Simulation summary

rhombohedral Cs2F6KW (#166) by r2SCAN+U → mean electron mass 0.49 electron masses
ScHfFeRu (P4mm) by r2SCAN → quadrupole coupling size (Hf) 499 MHz, highest NQR line (Hf) 107 MHz, field gradient Vzz (Fe) 0.82 ×10²¹ V/m², field gradient's asymmetry (Fe) 0.00, field gradient Vzz (Ru) 1.91 ×10²¹ V/m², field gradient's asymmetry (Ru) 0.00
tetragonal Ga2IrNi9 (#123) by r2SCAN → mean Bader charge (Ni) -0.04 e, mean Bader charge (Ir) -0.50 e, mean Bader charge (Ga) 0.43 e
monoclinic As4Mg3Ni7 (#12) by r2SCAN → mean interband ε2 from 800 to 2500 nm 36
tetragonal Hf2RuTi (#123) by r2SCAN → calculated band gap with spin-orbit coupling 0.00 eV
Zr4RhPt (I422) by r2SCAN → shear modulus 22.4 GPa, Young's modulus 63.7 GPa, Poisson ratio 0.42, density 9.15 g/cm³, hydrostatic bulk modulus 139 GPa, universal anisotropy index 1.8
tetragonal AgGe2LaNi (#119) by r2SCAN → bulk modulus 102 GPa
K2Ge(OH)6 (R-3) by HSE06 → calculated band gap 6.3 eV
orthorhombic AlCa2O5Rh (#36) by r2SCAN → energy above hull 33 meV/atom, cohesive energy 5.67 eV/atom, density 4.70 g/cm³
tetragonal CaLa4Se5 (#87) by r2SCAN+rVV10 → absorption of a small sphere in water (400 to 700 nm) 23 μm²/μm³, absorption of a small sphere in water (700 to 1350 nm) 28 μm²/μm³
triclinic Co2FeMn3O24P6 (#1) by r2SCAN+U → nearest neighbours (P–O) 1.49 Å, nearest neighbours (Mn–O) 1.83 Å, nearest neighbours (Fe–O) 1.92 Å, nearest neighbours (Co–O) 2.05 Å
LaIr2Ge (I41/amd) by r2SCAN → bulk modulus 159 GPa